{"formula": "substitutional Ga on the Si site near the interface of SiO2 on the polar faces of Al0.25Ga0.75N", "case": "1.2 Å from the N-face Al0.25Ga0.75N (000-1) interface (interface 2) into the amorphous SiO2, bonded to 1 N + 3 O", "xc": "HSE06", "remark": "one site in one model; a metastable level; this method missed its lab check; includes rebonding", "vertical CTL from q = 0 to q = -1 with respect to the Al0.25Ga0.75N VBM [eV]": 2.21, "reorganisation energy released in charge state -1 after vertical charge transition from 0 [eV]": 1.49, "ΔQ (0/-1) [amu^½ Å]": 4.4}